First-principles data

- non-crystalline InGaZnO4 formed by cooling at 270 kelvin per picosecond, In atom (with a share of the trapped electrons; neighbours O at 2.16, 2.18, 2.18 and 2.25 Å; nearest metal In at 2.89 Å; 2.48 Å from the defect) at an O vacancy holding one H (charge -1; as H on metal; the missing O was bonded to 1 In and 2 Ga; nearest metals Ga at 1.7 Å, Ga at 1.8 Å, In at 2.5 Å, Ga at 3.4 Å and Zn at 3.4 Å): r2SCAN (remark: not checked against measurements; a learned potential made the glass; metals trap two of the electrons, and in HSE06 such forms are almost never as stable as charge +1; includes a lasting rearrangement of the glass; without the cell's charged background, about 0.2 eV higher per unit of positive charge; with the core hole its sign may differ) initial-state indium 1s core-electron binding energy minus its mean value in the film without defects 0.78 eV, defect-induced initial-state shift in the In 1s binding energy of the same atom 0.49 eV